When gaseous VEtCl3 is calculated with PBE0-D3(BJ), the V-C distance (centre to ligand) is 1.976 Å, the shortest V-Cl distance (centre to ligand) is 2.135 Å, the longest V-Cl distance (centre to ligand) is 2.149 Å, the intrinsic atomic orbital charge on the central V is 1.20 e and the Bader charge on the central V is 1.79 e.

When gaseous V(CF3)Cl3⁻ (triplet, anion of: trichloro(trifluoromethyl)vanadium) is calculated with ωB97X-D3(BJ), the V-C distance is 2.099 Å, the V-Cl distance (center to ligand) is 2.233 Å, the C-V-Cl angle is 105 degrees and the Cl-V-Cl angle is 113 degrees.

When the vapor-phase ligand metathesis of VCl₄ with Al(CH₃)₃ giving V(CH₃)Cl₃ and Al(CH₃)₂Cl is calculated with ωB97X-D3(BJ), the V-C distance (new bond in the first product) is 1.97 Å, the V-C Mayer bond order (new bond in the first product) is 1.18, the Hirshfeld charge on the V in the first product is 0.37 e, the Al-Cl distance (new bond in the second product) is 2.11 Å, the Al-Cl Mayer bond order (new bond in the second product) is 1.14 and the Hirshfeld charge on the Al in the second product is 0.58 e.

When gaseous VCp (name: (cyclopentadienyl)vanadium) is calculated with ωB97X-D3(BJ), the V-C distance (center to ligand) is 2.289 Å.